r2SCAN+SOC predicts that a (110)-oriented chalcopyrite zinc tin nitride surface (10.0 Å thick layer) has a surface energy per unit area of 1.69 J m⁻². Experimentally, KLi6IrO6 (R-3m) has a = 8.196, c = 7.1 Å (stuffed α-Li6UO6 type). r²SCAN gives KLi₆IrO₆ (space group R3̄m, No. 166) an a of 8.152 angstrom and a c lattice constant of 7.107 angstrom. GGA-PBEsol gives Pb substituting for Ge in MnCoGe (space group P6₃/mmc, No. 194) (sublattice concentration 1/12) an a of 4.056 angstrom, a c lattice constant of 5.059 angstrom, an average distance from the dopant site to its 11 nearest neighbors of 2.644 angstrom and a ΔV_atom/V_atom of 2.445 %. r2SCAN+D3(BJ)-ATM predicts that Na substituting for Sn in strontium orthostannate (space group P4₂/ncm, No. 138) (sublattice concentration 1/4) has an energy of substitution of 7.08 eV. r²SCAN predicts that neutral B in an interstitial position in Zr₃IrN (space group Cmcm, No. 63) (30 atoms/cell) has an average DOS within approximately ±0.4 eV of the Fermi level of 0.548 states/eV per atom. PET-MAD-S 1.6+D3(BJ) (machine-learned potential) predicts that CdHg₂SSe₂ (space group Cmc2₁, No. 36) has an average volume per atom of 27.8 A^3/atom. GGA-PBEsol gives ZrSb (space group Cmcm, No. 63) an E_form of -0.78 eV/atom. rSCAN predicts that Rb₂In₂As₂O (space group C2/m, No. 12) (remark: doubtful: it includes the strain energy of another functional's geometry) has an E_form of -0.91 eV/atom.